* Y3Sc3RuBi2 in P-62m: r²SCAN+rVV10 average volume per atom 25 Å3/atom
* orthorhombic LuTc4Ge2 in Cmmm, no. 65: DFT-r2SCAN interband ε_2 averaged over 800–2500 nm 26
* CsKTe in P4/nmm: r²SCAN+rVV10 m_h* (ab plane) 1.5 mₑ, m_h* (∥ c) 11 mₑ
* orthorhombic GdCrON in Pca2_1, no. 29: DFT-r2SCAN electron effective mass along [100] 1.3 mₑ, m_e* along c 1.6 mₑ, electron effective mass along the b axis 3.0 mₑ
* Cs2KMn3Cl9 in R3m: r²SCAN+U+rVV10 Cs 5p orbital occupancy per atom 6.0, cesium 5p band centre (filled states only, valence band top at zero) -6.67 eV, K 3p orbital occupancy per atom 6.0, potassium 3p band centre (filled states only, valence band top at zero) -12.65 eV, Mn 3d orbital occupancy per atom 5.2, manganese 3d band centre (filled states only, valence band top at zero) -2.77 eV
* orthorhombic C2H5LiO2 in Pbca, no. 61: r²SCAN+rVV10 shifted to the HSE06 gap lowest photon energy with direct absorption coefficient α_dir ≥ 1 μm⁻¹ 6.80 eV, calculated absorption onset relative to the band gap 0.11 eV, lowest photon energy with direct absorption coefficient α_dir ≥ 10 μm⁻¹ 7.34 eV, 589 nm absorption coefficient due to k-conserving transitions 0.00 per μm, maximum theoretical PV efficiency for a 0.5-micrometer-thick absorber (direct absorption only) 0.0 %
* triclinic Sc(OH)Br2·5H2O in P-1, no. 2: r²SCAN+rVV10 single-crystal elastic constant C45 -2.0 GPa, single-crystal elastic constant C46 -2.7 GPa, single-crystal elastic constant C56 2.0 GPa
* orthorhombic Nb2SiS10 in P2_12_12, no. 18: r²SCAN+rVV10 conduction-band mass along the layers 6.7 mₑ, electron DOS effective mass 8.2 mₑ, effective density of states in the conduction band at 300 K 5.9e+20 cm⁻³, energy distance to the next-lowest conduction band with the same spin orientation 0.01 eV, hole effective mass 5.1 mₑ, m_h* (∥ layers) 3.9 mₑ
* rhombohedral Mg4Rh2PdAg in R-3m, no. 166: DFT-r2SCAN plasma frequency 5.52 eV, root-mean-square Fermi velocity 8.62 ×10⁵ m/s, bulk resistivity × electron mean free path 15.0 ×10⁻¹⁶ Ω m², plasma frequency along the direction where it is lowest 5.51 eV, highest plasma frequency ω_p in any direction 5.53 eV, figure of merit ρλ along the optimal transport axis 14.9 ×10⁻¹⁶ Ω m²
* CaPd2Ga in P63/mmc: DFT-r2SCAN plasma frequency 6.09 eV, root-mean-square Fermi velocity 8.50 ×10⁵ m/s, bulk resistivity × electron mean free path 11.6 ×10⁻¹⁶ Ω m², plasma frequency along the direction where it is lowest 4.79 eV, highest plasma frequency ω_p in any direction 6.64 eV, figure of merit ρλ along the optimal transport axis 9.92 ×10⁻¹⁶ Ω m²
* K4InI5 in I4/mmm: r²SCAN+rVV10 ΔE(VB1–VB2) 1.82 eV
* cubic ScCu2Zn in Fm-3m, no. 225: DFT-r2SCAN colour parameter L* 79, CIE 1976 a* coordinate 13, b* coordinate in CIELAB colour space 26, C* (CIELAB color) 29
* cubic TaMn4Ir in F-43m, no. 216: DFT-r2SCAN net magnetization 0.0 μ_B/atom
* orthorhombic NiOCl in Pmmn, no. 59: r²SCAN+U+rVV10 formation enthalpy -0.8 eV atom⁻¹
* trigonal Ta3SeI3Br4 in P3m1, no. 156: r²SCAN+rVV10 average volume per atom 28 Å3/atom
* orthorhombic LiLaTh2N4 in Cmcm, no. 63: DFT-r2SCAN electron DOS effective mass 0.83 mₑ, effective density of states in the conduction band at 300 K 1.9e+19 cm⁻³, energy difference between the first and second conduction bands 0.28 eV, hole effective mass 0.95 mₑ, valence band DOS mass 1.9 mₑ, effective density of states for holes at T = 300 K 6.6e+19 cm⁻³
* monoclinic Gd2CoGe2 in C2/m, no. 12: DFT-r2SCAN formation enthalpy -0.7 eV atom⁻¹
* cubic Rh2ZrGa in Fm-3m, no. 225: DFT-r2SCAN ratio of absorption cross-section to particle volume for a small sphere suspended in water at wavelengths of 400 to 700 nm 8.9 μm²/μm³, ratio of absorption cross-section to particle volume for a small sphere suspended in water at wavelengths of 700 to 1350 nm 5.4 μm²/μm³
* triclinic TlNpH2Br8 in P-1, no. 2: r²SCAN+rVV10 m_e* at 12° from b 14 mₑ, electron mass 2° off the [111] direction 22 mₑ
* rock-salt TbAs: DFT-r2SCAN ratio of absorption cross-section to particle volume for a small sphere suspended in water at wavelengths of 400 to 700 nm 12 μm²/μm³, ratio of absorption cross-section to particle volume for a small sphere suspended in water at wavelengths of 700 to 1350 nm 4.7 μm²/μm³
* tetragonal LaCu2Si2 in I4/mmm, no. 139: DFT-r2SCAN ε_2^inter(3 eV) 13, ε_2^inter(5 eV) 8.3
* monoclinic Tl2HfI4Br2 in C2/m, no. 12: r²SCAN+rVV10 Bader volume averaged over Tl sites 33.4 Å³, Bader volume averaged over Hf sites 13.3 Å³, Bader volume averaged over I sites 44.0 Å³, Bader volume averaged over Br sites 35.7 Å³
* orthorhombic HfMoN2 in Pnma, no. 62: DFT-r2SCAN shear modulus 174 GPa, Young's modulus of elasticity 439 GPa, Poisson coefficient 0.26, volumetric mass density 11.6 g/cc, inverse volume compressibility 306 GPa, universal anisotropy factor A_U 0.11
* LaNiC2 in Cc: DFT-r2SCAN reflectivity at 450 nm 40 %, reflectivity at 550 nm 42 %, reflectivity at 633 nm 43 %, reflectivity at 650 nm 43 %